BiSb$_3$Te$_4$Se$_2$, neutral antimony-on-selenium antisite defect (SbSe) (site 2 of 2) in a sheet, 20-atom cell / HSEsol (remark: doubtful) / workfunction 5.28 eV
rutile-type SiO$_2$(001) slab, 6.7 Å film / revPBE (remark: doubtful: it includes the strain energy of another functional's geometry) / surface energy 2.46 J m⁻² [experiment: SiO2 (amorphous): mean surface energy = 0.27 J/m² (surface enthalpy)]
LiAgF$_2$(110) slab [Pmn2$_1$], 8.5 Å film / WC / ionization potential (IP) 6.44 eV
anti-CdI2-type Ti$_2$O(11-20) slab [P-3m1], 4.4 Å film / PBE (remark: doubtful: it includes the strain energy of another functional's geometry) / surface energy 2.25 J m⁻²
TiWAl$_4$(010) slab [Amm2], 7.7 Å film / r2SCAN+SOC / density of states N(E) averaged over approximately E$_F$ ± 0.2 eV 0.658 states/eV per atom
Si3GeO8 [P3m1] / PBEsol+D3(BJ) (remark: doubtful: it includes the strain energy of another functional's geometry) / formation energy from the elements -2.28 eV atom⁻¹
Bi$_2$O$_2$Te(101) slab [I4/mmm], 3.8 Å film / PBEsol / E$_{vac}$ − E$_{CBM}$ 3.69 eV
Sn$_2$GeTe$_5$Se, sheet / r2SCAN (remark: doubtful) / workfunction 5.21 eV